r2SCAN run on monoclinic IrY4SeS2 [#10] finished: elastic constant (C44) = 58.7 GPa, elastic constant (C55) = 36.2 GPa, elastic constant (C66) = 47.8 GPa, elastic constant (C15) = -8.4 GPa, elastic constant (C25) = 16.2 GPa, elastic constant (C35) = -3.5 GPa
r2SCAN run on SrAg6Si2 [P4/mmm] finished: interband ε2 (3 eV) = 7.4, interband ε2 (5 eV) = 4.8
r²SCAN+rVV10 run on triclinic C12H22Se2Si2 [#2] finished: energy above hull = 96 meV/atom, cohesive energy = 4.33 eV/atom, density = 1.58 g/cm³
r2SCAN run on hexagonal La3WO9B [#173] finished: electrons per atom (filled shells, B 2p) = 1.0, band centre from the valence band top (filled shells, B 2p) = -3.93 eV, electrons per atom (filled shells, O 2p) = 4.8, band centre from the valence band top (filled shells, O 2p) = -1.96 eV
r²SCAN+rVV10 run on trigonal Cd2O3H2 [#164] finished: formation energy = -1.19 eV per atom
r2SCAN run on tetragonal CdBi2O4 [#141] finished: gap slope with pressure = -72.3 meV/GPa, theoretical gap slope with log volume = 2.36 eV, theoretical least direct gap slope with log volume = 2.24 eV, hydrostatic bulk modulus = 32.7 GPa
r²SCAN+SOC run on orthorhombic Ag2CsPS4 [#23] finished: valence spin splitting = 0.00 meV, valence spin splitting coefficient α = 0.05 eV Å, conduction spin splitting = 0.00 meV
r2SCAN run on orthorhombic In2Cu2Ti3 [#65] finished: formation energy = -0.18 eV per atom
r2SCAN run on tetragonal LaCa2SbN [#123] finished: bulk modulus = 68 GPa
r2SCAN run on rhombohedral Al3AuSc2 [#166] finished: net spin moment (with spin-orbit coupling) = 0.12 μB per formula unit
r2SCAN run on tetragonal Fe5V4Ta [#123] finished: colour CIELAB (L*) = 75, colour CIELAB (a*) = 3, colour CIELAB (b*) = -3, colour CIELAB (C*) = 4
r²SCAN+rVV10 run on C8H12FNO4S [P-1] finished: quadrupole coupling size (S) = 20.7 MHz, highest NQR line (S) = 10.4 MHz, field gradient Vzz (F) = 22.6 ×10²¹ V/m², field gradient's asymmetry (F) = 0.09